| Crystal | Space group | Functional | ⟨d⟩ from the K site to its 8 NNs [angstrom] |
|---|---|---|---|
| KAgH2O2 | Pm | DFT-PBEsol | 2.692 |